Computed values

Formula	Space group	Method	Result
Nb3W2Mo3	Immm	r2SCAN meta-GGA	unscreened Drude plasma energy 7.46 eV; unscreened plasma energy (minimum over polarisation directions) 7.07 eV; lowest bulk plasmon energy 11.78 eV; plasmonic figure of merit −ε′/ε″ at 633 nm 0.14; absorptance averaged over the solar spectrum in the opaque limit 33 %; visible light transmission (VLT) through a 10 nm film 16 %
YPt4In4	P63/mmc	r2SCAN meta-GGA	unscreened Drude plasma energy 5.06 eV; unscreened plasma energy (minimum over polarisation directions) 2.74 eV; lowest bulk plasmon energy 12.35 eV; plasmonic figure of merit −ε′/ε″ at 633 nm 0.31; absorptance averaged over the solar spectrum in the opaque limit 40 %; visible light transmission (VLT) through a 10 nm film 31 %
CoNbSc	C2/m	r2SCAN meta-GGA	unscreened Drude plasma energy 2.39 eV; unscreened plasma energy (minimum over polarisation directions) 2.02 eV; lowest bulk plasmon energy 15.60 eV; absorptance averaged over the solar spectrum in the opaque limit 43 %; visible light transmission (VLT) through a 10 nm film 18 %; hyperbolic bandwidth 0.00 eV
La3NiSn7	Amm2	r2SCAN meta-GGA	unscreened Drude plasma energy 3.11 eV; unscreened plasma energy (minimum over polarisation directions) 2.12 eV; lowest bulk plasmon energy 13.22 eV; plasmonic figure of merit −ε′/ε″ at 633 nm 0.08; absorptance averaged over the solar spectrum in the opaque limit 38 %; visible light transmission (VLT) through a 10 nm film 21 %
Rh4Zn2SnGe	P4/mmm	r2SCAN meta-GGA	unscreened Drude plasma energy 5.16 eV; unscreened plasma energy (minimum over polarisation directions) 4.75 eV; lowest bulk plasmon energy 18.61 eV; absorptance averaged over the solar spectrum in the opaque limit 45 %; visible light transmission (VLT) through a 10 nm film 29 %; hyperbolic bandwidth 0.00 eV
Ti3NbAl2	P-3m1	r2SCAN meta-GGA	unscreened Drude plasma energy 2.87 eV; unscreened plasma energy (minimum over polarisation directions) 2.67 eV; lowest bulk plasmon energy 17.13 eV; absorptance averaged over the solar spectrum in the opaque limit 44 %; visible light transmission (VLT) through a 10 nm film 20 %; hyperbolic bandwidth 0.00 eV
Y2RhAgC	P4/mmm	r2SCAN meta-GGA	unscreened Drude plasma energy 3.94 eV; unscreened plasma energy (minimum over polarisation directions) 3.77 eV; lowest bulk plasmon energy 7.69 eV; absorptance averaged over the solar spectrum in the opaque limit 48 %; visible light transmission (VLT) through a 10 nm film 31 %; hyperbolic bandwidth 0.00 eV
MnCuZnGa	F-43m	r2SCAN meta-GGA	unscreened Drude plasma energy 6.88 eV; lowest bulk plasmon energy 14.16 eV; absorptance averaged over the solar spectrum in the opaque limit 38 %; visible light transmission (VLT) through a 10 nm film 29 %; interband ε2 averaged over 800–2500 nm 14
Ni₉CrZr₂	P4/mmm	r2SCAN meta-GGA	unscreened Drude plasma energy 2.73 eV; unscreened plasma energy (minimum over polarisation directions) 2.18 eV; lowest bulk plasmon energy 14.95 eV; absorptance averaged over the solar spectrum in the opaque limit 39 %; visible light transmission (VLT) through a 10 nm film 11 %; hyperbolic bandwidth 0.00 eV
Au₄Sr	I4/mmm	r2SCAN meta-GGA	unscreened Drude plasma energy 5.17 eV; unscreened plasma energy (minimum over polarisation directions) 5.08 eV; plasmonic figure of merit −ε′/ε″ at 633 nm 0.15; absorptance averaged over the solar spectrum in the opaque limit 38 %; visible light transmission (VLT) through a 10 nm film 29 %; hyperbolic bandwidth 0.00 eV
NiAsSe	P2₁3	r2SCAN meta-GGA	unscreened Drude plasma energy 3.56 eV; lowest bulk plasmon energy 21.17 eV; absorptance averaged over the solar spectrum in the opaque limit 47 %; visible light transmission (VLT) through a 10 nm film 24 %; interband ε2 averaged over 800–2500 nm 25
La3Y2ScTe6	C2/m	r²SCAN+rVV10	unscreened Drude plasma energy 4.42 eV; unscreened plasma energy (minimum over polarisation directions) 4.26 eV; lowest bulk plasmon energy 15.12 eV; plasmonic figure of merit −ε′/ε″ at 633 nm 0.25; absorptance averaged over the solar spectrum in the opaque limit 49 %; visible light transmission (VLT) through a 10 nm film 75 %
Zn₂Ba	Imma	r2SCAN meta-GGA	unscreened Drude plasma energy 3.62 eV; unscreened plasma energy (minimum over polarisation directions) 3.34 eV; lowest bulk plasmon energy 10.09 eV; plasmonic figure of merit −ε′/ε″ at 633 nm 0.03; absorptance averaged over the solar spectrum in the opaque limit 38 %; visible light transmission (VLT) through a 10 nm film 24 %
Sn₅CaSr₂	Cmcm	r2SCAN meta-GGA	unscreened Drude plasma energy 2.78 eV; unscreened plasma energy (minimum over polarisation directions) 2.21 eV; lowest bulk plasmon energy 12.23 eV; absorptance averaged over the solar spectrum in the opaque limit 44 %; visible light transmission (VLT) through a 10 nm film 18 %; hyperbolic bandwidth 0.00 eV
PtCoMn₂N	P4/mmm	r2SCAN meta-GGA	unscreened Drude plasma energy 2.33 eV; lowest bulk plasmon energy 9.74 eV; absorptance averaged over the solar spectrum in the opaque limit 45 %; visible light transmission (VLT) through a 10 nm film 21 %; interband ε2 averaged over 800–2500 nm 34
AlPtLaSi₂	I4mm	r2SCAN meta-GGA	unscreened Drude plasma energy 4.78 eV; unscreened plasma energy (minimum over polarisation directions) 3.82 eV; lowest bulk plasmon energy 15.43 eV; absorptance averaged over the solar spectrum in the opaque limit 43 %; visible light transmission (VLT) through a 10 nm film 22 %; hyperbolic bandwidth 0.00 eV